DFT results

LC-ωPBE-D3(BJ)/SMD//B3LYP-D4 gives the conversion of H2O2 and SiH(OH)3 to H2O and Si(OH)4 in an aqueous medium (undissociated solutes at 1 mol L⁻¹ in pure water, no explicit solvent molecules) (remark: checked against only a few measurements) a free energy of reaction ΔG_r (T = 25 °C) of -446.7 kJ/mol.
DLPNO-CCSD(T)/CBS//B3LYP-D4 plus ωB97M-V/SMD solvation predicts that the process HCl + Zr(OH)3(OZr(OH)3) → ZrCl(OH)3 + Zr(OH)4 in the aqueous phase (undissociated solutes at 1 mol L⁻¹ in pure water, no explicit solvent molecules) (remark: checked against only a few measurements) has a free energy of reaction ΔG_r (T = 25 °C) of -31.0 kJ/mol.
ωB97M-V/SMD//B3LYP-D4 predicts that the aqueous conversion of H3PO4 and Si(OH)2(OSiH3)2 into H2O and Si(OH)(OSiH3)2(OP(O)(OH)2) (undissociated solutes at 1 mol L⁻¹ in pure water, no explicit solvent molecules) (remark: checked against only a few measurements) has a free energy of reaction ΔG_r (T = 25 °C) of 4.1 kJ/mol and an E_el(products) − E_el(reactants) of -19.6 kJ/mol.
ωB97M-V/C-PCM//B3LYP-D4 predicts that the aqueous reaction H2O2 + GeH2F(GeH3) → H2O + GeH2F(OGeH3) (undissociated molecules at 1 mol/L in pure water, no explicit solvent) (remark: checked against only a few measurements) has a free energy of reaction ΔG_r (T = 25 °C) of -363.5 kJ/mol.
ωB97M-V/C-PCM//B3LYP-D4 predicts that the aqueous reaction H2O2 + [Ga(OH)3(NH2)]⁻ → NH3 + [Ga(OH)3(OOH)]⁻ (undissociated molecules at 1 mol/L in pure water, no explicit solvent) (remark: checked against only a few measurements) has a free energy of reaction ΔG_r (T = 25 °C) of -50.2 kJ/mol.
LC-ωPBE-D3(BJ)/SMD//B3LYP-D4 gives the conversion of CH3C(O)OOH and GeH3(GeH3) to CH3COOH and GeH2(OH)(GeH3) in an aqueous medium (undissociated solutes at 1 mol L⁻¹ in pure water, no explicit solvent molecules) (remark: checked against only a few measurements) a free energy of reaction ΔG_r (T = 25 °C) of -358.4 kJ/mol.
r2SCAN-D4/SMD//B3LYP-D4 predicts that the process NH2OH + Si(OH)3(OAl(OH)2(H2O)) → Al(OH)2(ONH2)(H2O) + Si(OH)4 in the aqueous phase (undissociated solutes at 1 mol L⁻¹ in pure water, no explicit solvent molecules) (remark: checked against only a few measurements) has a free energy of reaction ΔG_r (T = 25 °C) of -9.6 kJ/mol.
LC-ωPBE-D3(BJ)/SMD//B3LYP-D4 gives the aqueous reaction HF + Si2H6 → SiH3F + SiH4 (undissociated molecules at 1 mol/L in pure water, no explicit solvent) (remark: checked against only a few measurements; the continuum hydrates HF too weakly) a free energy of reaction ΔG_r (T = 25 °C) of -101.3 kJ/mol.
PBE0-D3(BJ)/SMD//B3LYP-D4 gives the aqueous reaction Cl2 + Ge(OH)2(GeH3)2 → GeH3Cl + GeCl(OH)2(GeH3) (undissociated molecules at 1 mol/L in pure water, no explicit solvent) (remark: checked against only a few measurements) a free energy of reaction ΔG_r (T = 25 °C) of -313.7 kJ/mol.
PBE0-D3(BJ)/SMD//B3LYP-D4 predicts that the conversion of H2O2 and GeF3(OSiH3) to GeF3(OOH) and SiH3(OH) in an aqueous medium (undissociated solutes at 1 mol L⁻¹ in pure water, no explicit solvent molecules) (remark: checked against only a few measurements) has a free energy of reaction ΔG_r (T = 25 °C) of 28.9 kJ/mol.
ωB97M-V/C-PCM//B3LYP-D4 predicts that the aqueous reaction SiF3(SnH3) + H2O2 → SiF3(OSnH3) + H2O (undissociated molecules at 1 mol/L in pure water, no explicit solvent) (remark: checked against only a few measurements) has a free energy of reaction ΔG_r (T = 25 °C) of -468.8 kJ/mol.
PBE0-D3(BJ)/SMD//B3LYP-D4 gives the aqueous reaction H13FSi9 (SMILES F[Si]12[SiH2][SiH]3[SiH2][SiH]([SiH2][SiH]1[SiH2]3)[SiH2]2) + H2O2 → H13FOSi9 (SMILES F[Si]12O[SiH2][SiH]3[SiH2][SiH]([SiH2][SiH]1[SiH2]3)[SiH2]2) + H2O (undissociated molecules at 1 mol/L in pure water, no explicit solvent) (remark: checked against only a few measurements) a free energy of reaction ΔG_r (T = 25 °C) of -482.0 kJ/mol.
ωB97M-V/C-PCM//B3LYP-D4 gives the conversion of HF and SiF2(OH)2 to H2O and SiF3(OH) in an aqueous medium (undissociated solutes at 1 mol L⁻¹ in pure water, no explicit solvent molecules) (remark: checked against only a few measurements) a free energy of reaction ΔG_r (T = 25 °C) of -17.2 kJ/mol.
ωB97M-V/SMD//B3LYP-D4 predicts that the process NH2OH + Mo(O)2(OH)(OMo(O)2(OH)) → Mo(O)2(OH)(ONH2) + Mo(O)2(OH)2 in the aqueous phase (undissociated solutes at 1 mol L⁻¹ in pure water, no explicit solvent molecules) (remark: checked against only a few measurements) has a free energy of reaction ΔG_r (T = 25 °C) of -22.9 kJ/mol and an E_el(products) − E_el(reactants) of -22.0 kJ/mol.
PBE0-D3(BJ)/SMD//B3LYP-D4 gives the conversion of HF and GeH2(OH)(SiH3) to H2 and GeHF(OH)(SiH3) in an aqueous medium (undissociated solutes at 1 mol L⁻¹ in pure water, no explicit solvent molecules) (remark: checked against only a few measurements; the continuum hydrates HF too weakly) a free energy of reaction ΔG_r (T = 25 °C) of -43.9 kJ/mol.
PBE0-D3(BJ)/SMD//B3LYP-D4 predicts that the aqueous reaction H2O2 + Sn(OH)3(OSi(OH)3) → Sn(OH)3(OOH) + Si(OH)4 (undissociated molecules at 1 mol/L in pure water, no explicit solvent) (remark: checked against only a few measurements) has a free energy of reaction ΔG_r (T = 25 °C) of 14.6 kJ/mol.
ωB97M-V/C-PCM//B3LYP-D4 predicts that the aqueous reaction H2O2 + Sn(OH)3(OIn(OH)2(H2O)) → Sn(OH)3(OOH) + In(OH)3(H2O) (undissociated molecules at 1 mol/L in pure water, no explicit solvent) (remark: checked against only a few measurements) has a free energy of reaction ΔG_r (T = 25 °C) of 23.8 kJ/mol.
r2SCAN-D4/SMD//B3LYP-D4 gives the aqueous reaction H3PO4 + [SiF3(OB(OH)3)]⁻ → SiF3(OP(O)(OH)2) + [B(OH)4]⁻ (undissociated solutes at 1 mol L⁻¹ in pure water, no explicit solvent molecules) (remark: checked against only a few measurements) a free energy of reaction ΔG_r (T = 25 °C) of 51.6 kJ/mol.
DLPNO-CCSD(T)/CBS//B3LYP-D4 plus ωB97M-V/SMD solvation predicts that the aqueous reaction H2O + [Si(O)(OH)2(OSiH3)]⁻ → SiH3(OH) + [Si(O)(OH)3]⁻ (undissociated molecules at 1 mol/L in pure water, no explicit solvent) (remark: checked against only a few measurements) has a free energy of reaction ΔG_r (T = 25 °C) of 8.5 kJ/mol.
ωB97M-V/C-PCM//B3LYP-D4 predicts that the aqueous reaction HF + H8O12Si4 (SMILES O[Si]1(O)O[Si](O)(O)O[Si](O)(O)O[Si](O)(O)O1) → Si(OH)3(OSi(OH)2(OSi(OH)2(OSiF(OH)2))) (undissociated solutes at 1 mol L⁻¹ in pure water, no explicit solvent molecules) (remark: checked against only a few measurements) has a free energy of reaction ΔG_r (T = 25 °C) of -13.0 kJ/mol.
ωB97M-V/SMD//B3LYP-D4 gives the reaction HCl + In(OH)2(OGa(OH)2(H2O))(H2O) → Ga(OH)3(H2O) + InCl(OH)2(H2O) in water (undissociated solutes at 1 mol L⁻¹ in pure water, no explicit solvent molecules) (remark: checked against only a few measurements) a free energy of reaction ΔG_r (T = 25 °C) of -56.2 kJ/mol and an E_el(products) − E_el(reactants) of -33.6 kJ/mol.
LC-ωPBE-D3(BJ)/SMD//B3LYP-D4 gives the aqueous conversion of H3PO4 and Ga(OH)2(NH2)(H2O) into NH3 and P(O)(OH)2(OGa(OH)2(H2O)) (undissociated solutes at 1 mol L⁻¹ in pure water, no explicit solvent molecules) (remark: checked against only a few measurements) a free energy of reaction ΔG_r (T = 25 °C) of 6.9 kJ/mol.
ωB97M-V/C-PCM//B3LYP-D4 predicts that the process HF + Mo(O)2(OH)(OMo(O)2(OH)) → Mo(O)2F(OH) + Mo(O)2(OH)2 in the aqueous phase (undissociated solutes at 1 mol L⁻¹ in pure water, no explicit solvent molecules) (remark: checked against only a few measurements) has a free energy of reaction ΔG_r (T = 25 °C) of -13.3 kJ/mol.
r2SCAN-D4/SMD//B3LYP-D4 gives the conversion of SiF2(SiH3)2 and H2O2 to SiF2(OOH)(SiH3) and SiH4 in an aqueous medium (undissociated solutes at 1 mol L⁻¹ in pure water, no explicit solvent molecules) (remark: checked against only a few measurements) a free energy of reaction ΔG_r (T = 25 °C) of -96.9 kJ/mol.
LC-ωPBE-D3(BJ)/SMD//B3LYP-D4 predicts that the aqueous reaction NH2OH + Ti(OH)3(NHTi(OH)3) → Ti(OH)3(ONH2) + Ti(OH)3(NH2) (undissociated molecules at 1 mol/L in pure water, no explicit solvent) (remark: checked against only a few measurements) has a free energy of reaction ΔG_r (T = 25 °C) of -102.0 kJ/mol.
ωB97M-V/SMD//B3LYP-D4 gives the conversion of HF and GeH(OH)2(SiH3) to GeHF(OH)2 and SiH4 in an aqueous medium (undissociated solutes at 1 mol L⁻¹ in pure water, no explicit solvent molecules) (remark: checked against only a few measurements; the continuum hydrates HF too weakly) a free energy of reaction ΔG_r (T = 25 °C) of -70.3 kJ/mol and an E_el(products) − E_el(reactants) of -62.1 kJ/mol.
PBE0-D3(BJ)/SMD//B3LYP-D4 predicts that Si(OH)2(CH3)2(aq) + H3PO4(aq) → Si(OH)(CH3)2(OP(O)(OH)2)(aq) + H2O(aq) (undissociated solutes at 1 mol L⁻¹ in pure water, no explicit solvent molecules) (remark: checked against only a few measurements) has a free energy of reaction ΔG_r (T = 25 °C) of -4.0 kJ/mol.
LC-ωPBE-D3(BJ)/SMD//B3LYP-D4 predicts that the conversion of H2O2 and Si(GeH3)(SiH3)2(SiH2OH) to H2O and Si(GeH3)(SiH3)2(OSiH2OH) in an aqueous medium (undissociated solutes at 1 mol L⁻¹ in pure water, no explicit solvent molecules) (remark: checked against only a few measurements) has a free energy of reaction ΔG_r (T = 25 °C) of -487.0 kJ/mol.
r2SCAN-D4/SMD//B3LYP-D4 predicts that the aqueous reaction CH3C(O)OOH + SnH3(GeH3) → CH3COOH + SnH3(OGeH3) (undissociated molecules at 1 mol/L in pure water, no explicit solvent) (remark: checked against only a few measurements) has a free energy of reaction ΔG_r (T = 25 °C) of -319.8 kJ/mol.
DLPNO-CCSD(T)/CBS//B3LYP-D4 plus ωB97M-V/SMD solvation predicts that the reaction H3PO4 + Si(OH)3(OHf(OH)3) → Si(OH)3(OP(O)(OH)2) + Hf(OH)4 in aqueous solution (undissociated solutes at 1 mol L⁻¹ in pure water, no explicit solvent molecules) (remark: checked against only a few measurements) has a free energy of reaction ΔG_r (T = 25 °C) of 23.4 kJ/mol.
LC-ωPBE-D3(BJ)/SMD//B3LYP-D4 predicts that the conversion of HF and SiF3(GeH3) to SiF4 and GeH4 in an aqueous medium (undissociated solutes at 1 mol L⁻¹ in pure water, no explicit solvent molecules) (remark: checked against only a few measurements; the continuum hydrates HF too weakly) has a free energy of reaction ΔG_r (T = 25 °C) of -102.7 kJ/mol.
ωB97M-V/C-PCM//B3LYP-D4 gives CH3COOH(aq) + Si(OH)3(NHSiH3)(aq) → Si(OH)3(OC(O)(CH3))(aq) + SiH3(NH2)(aq) (undissociated solutes at 1 mol L⁻¹ in pure water, no explicit solvent molecules) (remark: checked against only a few measurements) a free energy of reaction ΔG_r (T = 25 °C) of -18.3 kJ/mol.